DFT results

Task: estimate the GLLB-SC result for Sn3GeO4 (Cm) (at 4 GPa).
Answer: electron effective mass 0.29 mₑ